Simulation summary

Task: estimate the r²SCAN+rVV10 result for Ca₂Y₃Te₆ in C2/m.
Answer: real part of the dielectric constant at a wavelength of 633 nm 7.4 and imaginary part of the relative permittivity at 633 nm 0.35

Q: What does DFT-r2SCAN give for Rh2InSi in Pmmn?
A: The real part of the dielectric constant at a wavelength of 633 nm is -1.1 and the imaginary part of the relative permittivity at 633 nm is 14.